DFT results

Task: estimate the r²SCAN result for ZnTi6N4 (P63/mmc).
Answer: volume per atom 11.6 Å³/atom

Task: estimate the r²SCAN result for MnCaO2Cl (C2/m, no. 12).
Answer: volume per atom 16.1 Å³/atom